First-principles data

At the DD-RSH-CAM level, the Al_Ca defect in monocalcium aluminate-II (4e site (0.0, 0.21, 0.13)) (remark: further charges may be stable) shows a (+/-) CTL above the VBM of 6.93 eV and a (+/-) CTL below the CBM of 1.61 eV.